SCAN predicts that CsHg2O2 in P-1 has a magnetic moment of 0.0 μB per atom.